Calculated properties

orthorhombic CoPt₃Si₈ (Cmmm), uniaxial strain ε = +1.5% along [001] by MACE-MPA-0 (machine-learned potential) → mean atomic volume 15.6 Å³/atom
tetragonal TiNbAl₆ (P4/mmm) by PET-MAD-S 1.6 (machine-learned potential) → mean atomic volume 15.7 Å³/atom